First-principles data

crystal, space group, system, method, density of states N(E) averaged over approximately E_F ± 0.2 eV [states/eV per atom]
monoclinic AlInSb2, "Cm, no. 8", -1% isotropic strain within the (100) plane, PBEsol+SOC, 0.433